cubic CoIr$_{3}$Mn$_{4}$Rh$_{4}$Si$_{4}$ (space group P$\bar{4}$3m) / r2SCAN+rVV10 (remark: doubtful: it includes the strain energy of another functional's geometry) / formation energy referenced to the F$\bar{4}$3m phases of MnRhCoSi and MnRhIrSi: -0.856 meV/atom